Within r2SCAN meta-GGA, a Zn atom (bonded to 4 O at 1.90 to 2.16 Å) (the lower in coupling of 2 such) in low-density non-crystalline InGaZnO₄ (mass density 4.75 g/cm³) (quenched structure 1, no defects) (remark: such values missed their lab check; a learned potential made the glass) is found to have a QCC C_Q for Zn-67 of 26.5 MHz and an asymmetry parameter η of the electric field gradient tensor of 0.62.